Calculated properties

According to optPBE-vdW, ReCs$_{2}$FBr$_{5}$(100) (space group I4mm) (thickness t = 14.9 Å) (remark: not the ground state) has a magnetic moment of 0.33 μB/atom.
According to r2SCAN, Pt$_{2}$Co(110) (space group I4/mmm) (thickness t = 3.8 Å) has a magnetic moment of 1.06 μB/atom.
According to LDA, Al$_{5}$NiPt$_{2}$CuCo (space group Amm2) has a magnetic moment of 0.01 μB/atom.
According to EV93, the (110) surface of Co2Pt3Cu (space group P4/mmm) (7.6 Å film) has a magnetic moment of 0.84 μB/atom.
According to PBEsol, Co$_{5}$Si(101) (space group P4/mmm) (thickness t = 9.9 Å) has a magnetic moment of 1.09 μB/atom.
At the PBEsol level, Ni$_{2}$Co$_{3}$Ru$_{2}$(11-20) (space group R3m) (thickness t = 5.1 Å) shows a magnetic moment of 0.88 μB/atom.
At the HSE06 level, AlCoFe$_{4}$(101) (space group P4/mmm) (thickness t = 10.7 Å) shows a magnetic moment of 2.22 μB/atom.
At the r2SCAN level, a (001)-oriented slab of SnGaMn (t ≈ 12 Å, outermost Sn atoms replaced with Ge) shows a magnetic moment of 1.11 μB/atom.
At the PBEsol level, Pt$_{3}$Ni$_{3}$Co$_{10}$ (space group Imm2) shows a magnetic moment of 1.26 μB/atom.
According to HSE06, Nb$_{2}$Fe$_{2}$O$_{7}$(010) (space group C2/m) (thickness t = 8.1 Å) has a magnetic moment of 0.73 μB/atom.
At the r2SCAN level, a (0001)-oriented slab of Ni$_{3}$Rh$_{2}$ (~10 Å slab cut parallel to {111} of the cubic parent structure, with Co occupying the outermost Ni sites) shows a magnetic moment of 1.25 μB/atom.
According to r2SCAN, TaHfVO$_{6}$(100) (space group P4$_{2}$nm) (thickness t = 7.1 Å) has a magnetic moment of 0.22 μB/atom.
At the PBEsol level, NbCrCa$_{2}$O$_{6}$ (space group P2$_{1}$/c) (remark: not the ground state) shows a magnetic moment of 0.30 μB/atom.
According to HSE06, the (111) surface of MnIr3 (space group Pm-3m) (6.5 Å film) has a magnetic moment of 0.86 μB/atom.
At the PBEsol level, the (10-10) surface of Ti2Mn3Si (space group P63/mmc) (12.2 Å film) shows a magnetic moment of 0.24 μB/atom.
At the PBEsol+SOC level, AuNi$_{7}$PdAgSr$_{2}$ (space group P-6m2) shows a magnetic moment of 0.24 μB/atom.
According to HSE06, ordered CoGa$_{0.2}$Al$_{0.8}$(110) (space group P4/mmm) (thickness t = 4.0 Å) has a magnetic moment of 0.82 μB/atom.
At the LDA level, the (110) surface of MgCo3Al2 (space group P4/mmm) (4.0 Å film) shows a magnetic moment of 0.50 μB/atom.
According to r2SCAN-L, MnIrCoAl (space group F-43m) has a magnetic moment of 1.01 μB/atom.
At the LDA level, a two-dimensional (2D) nanosheet of IrMnCl$_{6}$ (space group C2) (2-layer) shows a magnetic moment of 0.50 μB/atom.
According to r2SCAN+rVV10, GaMnMoC (space group P-3m1) has a magnetic moment of 0.60 μB/atom.
According to MGGAC, ErNi₂Ge₂ (space group I4/mmm, no. 139) has a magnetic moment of 0.56 μB/atom.
According to r2SCAN, AlCuCoIr(110) (space group F-43m) (thickness t = 8.2 Å) has a magnetic moment of 0.46 μB/atom.
According to PBEsol, CrTiHf$_{2}$C$_{4}$(010) (space group C2/m) (thickness t = 4.7 Å) has a magnetic moment of 0.00 μB/atom.